{"compound": "SrPdSb", "space_group": "P6_3/mmc", "system": "neutral B interstitial (B_i), periodic cell with 24 atoms", "method": "DFT-HSE06", "remark": "doubtful", "electronic DOS in a window of about ±0.4 eV centered on the Fermi energy [states/eV per atom]": 0.225}
{"compound": "Cr2Ru", "space_group": "Fd-3m", "system": "neutral Cr monovacancy (V_Cr), periodic cell with 24 atoms", "method": "DFT-HSE06", "electronic DOS in a window of about ±0.4 eV centered on the Fermi energy [states/eV per atom]": 0.702}
{"compound": "TiRh3", "space_group": "Pm-3m", "system": "Y substituting for Ti, 25% Y", "method": "DFT (LDA)", "electronic DOS in a window of about ±0.4 eV centered on the Fermi energy [states/eV per atom]": 0.908}
{"compound": "Re3P4", "space_group": "P-1", "system": "neutral P monovacancy (V_P) (next to 1 P and 4 Re), periodic cell with 35 atoms", "method": "DFT-PBEsol", "electronic DOS in a window of about ±0.4 eV centered on the Fermi energy [states/eV per atom]": 0.433}
{"compound": "MgTiPd14", "space_group": "P4/mmm", "system": "neutral Mg-on-Pd antisite (site 4 of 5), 32-atom cell", "method": "DFT-PBEsol", "remark": "doubtful: the average over energy may be far from the value at the Fermi level itself, and can even change the other way", "electronic DOS in a window of about ±0.4 eV centered on the Fermi energy [states/eV per atom]": 0.967}
{"compound": "Ag2Cu3NiSn2", "space_group": "Pm", "method": "DFT-PBEsol", "electronic DOS in a window of about ±0.4 eV centered on the Fermi energy [states/eV per atom]": 0.369}
{"compound": "Nb5S2", "space_group": "I4/mmm", "system": "neutral O interstitial, 35-atom cell", "method": "DFT-r2SCAN", "electronic DOS in a window of about ±0.4 eV centered on the Fermi energy [states/eV per atom]": 0.618}
{"compound": "Sc2Rh5B2Ge", "space_group": "P4/mbm", "system": "Ta substituting for Sc, 1 in 8", "method": "DFT (LDA)", "electronic DOS in a window of about ±0.4 eV centered on the Fermi energy [states/eV per atom]": 0.324}
{"compound": "InAl5N4P2", "space_group": "Cm", "method": "BEEF-vdW", "electronic DOS in a window of about ±0.4 eV centered on the Fermi energy [states/eV per atom]": 0.043}
{"compound": "Ta3Nb5N8", "space_group": "P-6m2", "system": "Mo substituting for Ta (site 1 of 2), 16.7% Mo", "method": "LAK", "electronic DOS in a window of about ±0.4 eV centered on the Fermi energy [states/eV per atom]": 0.197}
{"compound": "SrPuO4", "space_group": "R-3m", "method": "DFT-r2SCAN", "remark": "doubtful", "electronic DOS in a window of about ±0.4 eV centered on the Fermi energy [states/eV per atom]": 0.294, "spin polarization near EF [%]": 99.98}
{"compound": "Rh4NiSi2", "space_group": "R-3m", "method": "DFT-r2SCAN", "electronic DOS in a window of about ±0.4 eV centered on the Fermi energy [states/eV per atom]": 0.740}
{"compound": "AgCu4AuSn2", "space_group": "Amm2", "system": "Mg dopant on an Ag site (Mg_Ag), 1 in every 4 substituted", "method": "DFT-r2SCAN", "electronic DOS in a window of about ±0.4 eV centered on the Fermi energy [states/eV per atom]": 0.243}
{"compound": "ZrRuCo2B", "space_group": "P4/mmm", "system": "neutral Ru-on-Co antisite, 30-atom cell", "method": "DFT-PBEsol", "electronic DOS in a window of about ±0.4 eV centered on the Fermi energy [states/eV per atom]": 0.543, "spin polarization near EF [%]": -13.72, "net spin magnetisation per cell [μB]": 4.419, "largest atomic spin magnetic moment [μB]": 0.492}
{"compound": "AgCu4Bi", "space_group": "F-43m", "system": "Pd dopant on a Cu site (Pd_Cu), 1 in every 16 substituted", "method": "r2SCAN+rVV10", "electronic DOS in a window of about ±0.4 eV centered on the Fermi energy [states/eV per atom]": 0.278}
{"compound": "Zr2Sn", "space_group": "I4/mmm", "system": "neutral interstitial Zr (Zr_i), periodic cell with 27 atoms", "method": "DFT-PBEsol", "remark": "doubtful: the average over energy may be far from the value at the Fermi level itself, and can even change the other way", "electronic DOS in a window of about ±0.4 eV centered on the Fermi energy [states/eV per atom]": 0.789}